First-principles data

| compound | space group | case | theory | strain energy [meV/atom] | shear stress component [GPa] |
|---|---|---|---|---|---|
| ZrGeO$_4$ | R$\bar{3}$m | [1$\bar{1}$00], [0001] shear strain component = +1.2% | r²SCAN | 0.197 | 0.189 |